Calculated properties

Ga-substituted wurtzite Al0.75Sc0.25N (8.33% cation-site substitution), (0001) thin film, in-plane biaxial strain +3%, one Al32Sc12Ga4N48 quasirandom supercell, homogeneous ferroelectric switching along the path through the planar h-BN-like configuration / DFT-LDA / spontaneous polarization Ps (half the switched charge along c) 96.1 μC cm⁻²
gaseous Ti(MeCp)Cl3⁺, doublet, cation of: trichloro(methylcyclopentadienyl)titanium / ωB97X-D3(BJ) / ZPE 3.155 eV
aqueous cleavage of the Si-Si bond of Si(SiH3)(NH2)(OH)-SiH3 (a cluster model of silicon with nitrogen) by OH⁻, 3 extra explicit H2O, [etchant] = 1 M, associative pathway / ωB97M-V/SMD//B3LYP-D4 (remark: this method missed its lab check) / Gibbs free energy of the reactant complex relative to the separated reactants at 25 °C -7.4 kJ mol⁻¹ / ΔG‡(TS1) vs. separated reactants (Si–O formation, 25 °C) 40.0 kJ mol⁻¹ / Gibbs free energy at 25 °C of adduct intermediate Int1 referenced to the infinitely separated reactants 10.5 kJ mol⁻¹ / free energy of the second transition state (Si–Si bond breaking) with respect to the isolated reactants at 25 °C 12.6 kJ mol⁻¹ / ΔG of the second intermediate vs. separated reactants (bond broken, new group bound to the center, 25 °C) -16.4 kJ mol⁻¹ / G_rel of the 3rd TS (H transfer, T = 25 °C, zero at separated reactants) -7.8 kJ mol⁻¹
Cl2 adsorbed on bare anatase TiO2(101), coverage 0.86 per nm², intact / r2SCAN+rVV10 (remark: not checked against measurements) / electronic adsorption energy ΔE_ads, exothermic negative -0.45 eV
Al(CH3)2Cl/θ-CuAl2(001) (Al-terminated) / rev-vdW-DF2 (remark: this method missed its lab check) / adsorbate binding energy (negative = attractive) -1.33 eV / E_f (vs. Al(s), CH4(g), HCl(g), H2(g)) -1.18 eV
clean (0001) facet of Ru, reaction C5HF6O2* + H2O → Hhfac + OH* at a full inhibitor layer of hexafluoroacetylacetone (enol) (bound by Hhfac → C5HO2F6* + ½ H2; 2.5 per nm²), 1.57 nm² supercell, gas pressure 10 Pa / transition-state theory on r2SCAN+rVV10 (remark: this method missed its lab check on layers' densities and losses) / log10 kr (reverse reaction, kr in s⁻¹) at 250 °C 12.6 / Arrhenius-form activation energy for release of the gaseous product from the surface at 250 °C 1.70 eV / log10 of the pre-exponential of the product desorption step in s⁻¹ at 250 °C 20.8 / log10 k in s⁻¹ for the product desorption step at 250 °C 4.4 / log10 of the fraction of impinging molecules that react at 250 °C -11.7
TiOsGe (Ima2, orthorhombic), r²SCAN meta-GGA geometry, axes labelled b, a, c from longest to shortest / LAK / ballistic conductance per unit area across the (001) plane 0.111 ×10¹⁵ S/m² / ballistic conductance per unit area across the (100) plane 0.194 ×10¹⁵ S/m² / ballistic conductance per unit area across the (010) plane 0.0980 ×10¹⁵ S/m² / ballistic conductance per unit area across the (110) plane 0.183 ×10¹⁵ S/m² / ballistic conductance per unit area across the (101) plane 0.160 ×10¹⁵ S/m² / ballistic conductance per unit area across the (011) plane 0.113 ×10¹⁵ S/m²
Yb-substituted wurtzite AlN (16.7% cation-site substitution), zero stress, single Al40Yb8N48 SQS, homogeneous polarization switching via the nonpolar h-BN-like phase / r2SCAN+rVV10 (remark: not checked against measurements) / polarisation switching barrier 213.4 meV per formula unit / energy of the switched state relative to the initial state, with the dopant sites unchanged 3.5 meV per formula unit / spontaneous polarization Ps (half the switched charge along c) 121.1 μC cm⁻²
gas-phase reaction GeH3I → GeH2 + HI / CCSD(T)//PBE0-D3(BJ) (remark: not checked against measurements) / reaction enthalpy at 298 K 220.8 kJ mol⁻¹
rock-salt TiN (Fm-3m), Pt on Ti's site / r2SCAN meta-GGA (remark: not checked against measurements) / P_min, lowest principal value of the elastic dipole tensor Pij (P > 0 for expansion) 10.8 eV / intermediate eigenvalue of the elastic dipole tensor (positive for lattice expansion) 10.8 eV / elastic dipole tensor, max. principal value (> 0 for expansion) 15.8 eV
Si nitride Si-N bond cleavage by HF2⁻ (Si(NH2)3-NHSi(NH2)3 cluster, aqueous phase), 3 extra explicit H2O, [etchant] = 1 M, associative pathway / PBE0-D3(BJ)/SMD//B3LYP-D4 (remark: this method missed its lab check; probably overstates the barrier, as another protonated group would leave first; ωB97M-V's Si-N barriers are far below those from measured etch rates) / free energy of activation ΔG_act (25 °C, max. rise from reactants or any prior minimum) 51.7 kJ mol⁻¹ / common logarithm of the transition-state theory (TST) rate per bond per second in 1 molar etchant at 25 °C 3.7
diamond cubic Si (Fd-3m), In on Si's site next to Zn on Si's site, charge 0, spin 1/2, about Cs symmetry / HSE06 hybrid DFT (remark: the cell is far too small for this state) / spin population summed over all In atoms 0.02 electrons / spin population summed over all Si atoms 0.91 electrons / spin population summed over all Zn atoms 0.08 electrons
amorphous Ga-Zn-O with Ga:Zn = 2:1, 24 Zn atoms, quenched, defect-free, sample ID 1 / r2SCAN meta-GGA (remark: such values missed their lab check; a learned potential made the glass) / site-averaged absolute value of C_Q for ⁶⁷Zn (all Zn sites) 21.9 MHz / mean absolute ⁶⁷Zn quadrupolar coupling constant C_Q over the 18 sites coordinated by 4 O atoms 21.0 MHz / mean absolute ⁶⁷Zn quadrupolar coupling constant C_Q over the 4 sites coordinated by 5 O atoms 20.6 MHz
Al-terminated γ-TiAl(110) surface with one topmost-layer Al atom replaced by W, (hkl) based on the 4-atom cell / RPBE on rescaled rev-vdW-DF2 geometries (remark: the same calculation in rev-vdW-DF2 missed its lab check on pure metals) / substitutional energy of W at the Al site (μ_W and μ_Al from the pure solids) 1.90 eV / segregation energy E_seg with respect to the same type of site at a depth of 5.5 Å (negative if this site is favoured) 1.00 eV
gaseous TiFCl3, name: trichlorofluorotitanium / binary-encounter-Bethe (BEB) theory on Hartree-Fock orbitals with an ωB97M-V threshold (remark: not checked against measurements; Hartree-Fock's electronic state may differ from DFT's) / Maxwell-averaged electron ionisation rate coefficient ⟨σv⟩ at Te = 2 eV 1.1e-16 m³/s / Maxwell-averaged electron ionisation rate coefficient ⟨σv⟩ at Te = 3 eV 1.3e-15 m³/s / Maxwell-averaged electron ionisation rate coefficient ⟨σv⟩ at Te = 5 eV 1.2e-14 m³/s / Maxwell-averaged electron ionisation rate coefficient ⟨σv⟩ at Te = 10 eV 7.3e-14 m³/s
isolated neutral Ca–Cu atom pair, head-on approach along the lowest potential curve found, at the stated c.m. energy / scalar-relativistic ωB97M-V (remark: not checked against measurements) / r_min at 1 eV 1.922 angstrom / r_min at 3 eV 1.733 angstrom / r_min at 10 eV 1.454 angstrom / r_min at 30 eV 1.200 angstrom / r_min at 100 eV 0.931 angstrom / r_min at 300 eV 0.707 angstrom
aqueous [Ni(C3H5NO2S)(H2O)3], octahedral, triplet, ligand bound by 1 amine N, 1 carboxyl O and 1 thiol S; ligand, in any protonation state: L-cysteinate / ωB97M-V/SMD//B3LYP-D4 with no outer waters / IAO partial charge of Ni 1.28 e / intrinsic atomic orbital charge on the L-cysteinate ligand -1.50 e / IAO group charge averaged over the water ligands 0.07 e / most positive IAO partial charge among the hydrogen atoms 0.429 e / unpaired spin population on the Ni atom 1.70
interstitial H near the interface of amorphous Al2O3 on amorphous InGa3Zn2O8, 1.9 Å into the amorphous Al2O3 from interface 1, bonded to 1 O at charge +1, bonded to 1 Ga at charge -1 / TASK (remark: one site in one model; one charge is only metastable; its depth differs with its charge; the same calculation in HSE06 missed its lab check) / thermodynamic transition level ε(+1/-1) relative to the valence band maximum of amorphous InGa3Zn2O8 2.75 eV
gaseous W(NtBu)2(NMe2)⁺, singlet, cation of: bis(tert-butylimido)(dimethylamido)tungsten / ωB97X-D3(BJ) / ZPE 9.231 eV
amorphous InGaZnO_x (In/Ga/Zn molar ratio 3/1/2), Zn atom (bonded to 4 O; 3.87 Å from the defect) at an O vacancy holding two H (charge +2; as one H on metal and a hydroxyl; the missing O was bonded to 2 In, 1 Ga and 1 Zn; nearest metals In at 2.0 Å, In at 2.2 Å, Ga at 2.2 Å, Zn at 2.9 Å and Ga at 3.4 Å) / r2SCAN meta-GGA (remark: such values missed their lab check; a learned potential made the glass; the sign means little, as η is near 1) / QCC C_Q for Zn-67 -25.4 MHz / asymmetry ηQ of the quadrupole coupling tensor 0.99
gas-phase reaction SnCl4(py) → SnCl4 + pyridine, py: pyridine / r2SCAN-D4//PBE0-D3(BJ) (remark: not checked against measurements) / bond dissociation enthalpy at 298 K 66.9 kJ mol⁻¹
gaseous ZnCl(OEt), name: chloro(ethoxo)zinc / ωB97X-D3(BJ) / Zn–Cl distance 2.086 angstrom / Zn–O distance 1.770 angstrom / Cl–Zn–O angle 176 degrees
solid Bi(Me)3, molecular solid crystallizing in P-1, primitive cell containing 2 formula units / r2SCAN-D4//rev-vdW-DF2 (remark: the same calculation in rev-vdW-DF2 missed its lab check on differences between like compounds) / vibrationless sublimation energy Δ_subE at 0 K 46.9 kJ mol⁻¹ / sublimation enthalpy ΔH_sub at 298 K 42.6 kJ mol⁻¹ / D4 vdW part of the vibrationless sublimation energy 29.3 kJ mol⁻¹
the gas-phase dissociative electron attachment e⁻ + iPr-amd → (CH3)2CHNC(CH3)NC(CH3)2⁻ + H, parent molecule: the neutral radical of the N,N'-diisopropylacetamidinato ligand / B2GP-PLYP-D3(BJ)//ωB97X-D3(BJ) (remark: not checked against measurements) / reaction threshold energy from thermochemistry at 0 K 1.49 eV